Task: estimate the r2SCAN+rVV10 result for the removal of one surface atom as SiF2(g) on HF-covered Si(110):H (one H atop each top-layer Si atom, 1.6 adsorbed HF per nm²) (1.25 nm² supercell) (remark: not checked against measurements; a rebuilt layer, which a real surface needn't reach; an upper bound).
Answer: E_removal (easiest site found, any ligands from the surface) 1.65 eV